Calculated properties

Ru substituting for Pt (site 1 of 3) in Pt3Al (P4/mbm) (1 in 24) was studied in DFT-PBEsol, where its substitutional energy equals 1.25 eV.
Within DFT-PBEsol, a W-on-Pt substitution (WPt) in damiaoite (PtIn₂) (1-in-8 replacement) is found to have a substitutional energy of 4.36 eV.
Within DFT-r2SCAN, a Mn-on-Co substitution (MnCo) (6-fold site) in nickel cobalt oxide (NiCo₂O₄) (Imma, no. 74) (1-in-8 replacement) is found to have a substitutional energy of -2.09 eV.
A Sc-on-Zn substitution (ScZn) in chalcopyrite-type ZnSnP₂ (1-in-10 replacement) was studied in DFT-HSE06, where its substitutional energy equals -0.01 eV.
Within r2SCAN+D3(BJ)-ATM, a Ge-on-P substitution (GeP) (next to 4 Al) in In₃Al₃P₂As₄ (P3m1, no. 156) (1-in-6 replacement) (remark: doubtful) is found to have a substitutional energy of 2.02 eV.
Within DFT-r2SCAN, Sc substituting for Ru in layered perovskite Sr2RuO4 (I4/mmm) (1 in 5) (remark: doubtful: the cells may be in different spin or electronic states, so their differences needn't come from the stated change) is found to have a substitutional energy of -6.66 eV.
Within DFT-r2SCAN, Cl substituting for Se (site 2 of 4) in TaPt3Se8 (P-3m1) (1 in 24) (remark: doubtful: it includes the strain energy of another functional's geometry) is found to have a substitutional energy of 0.45 eV.
A Si-on-In substitution (SiIn) (site 3 of 3) in ordered In₀.₇₅Ga₀.₂₅Se (P1̄, no. 2) (1-in-12 replacement) was studied in PET-OMat-S+D3(BJ) (machine-learned potential), where its substitutional energy equals 1.06 eV.
Sn substituting for Mg in SrMgCu2Si2 (P-3m1) (1 in 4) was studied in PET-OMAD-S (machine-learned potential), where its substitutional energy equals 1.37 eV.
Within DFT-r2SCAN, a Cd-on-Y substitution (CdY) (site 1 of 2) in C-type Y₂O₃ (1-in-16 replacement) is found to have a substitutional energy of 8.54 eV.
Sodium at the scandium position in ScTe (P63/mmc) (on 1 of 16 sublattice sites) was studied in DFT-HSE06, where its substitutional energy equals -0.17 eV.
Cr substituting for Ta in Ta (Im-3m) (1 in 32) was studied in SevenNet-0 (machine-learned potential), where its substitutional energy equals 0.32 eV.